Computed values

orthorhombic NbZrTi₂Si₄ in Pmmm / PBEsol / DOS near EF (about ±0.2 eV) 0.541 states/eV per atom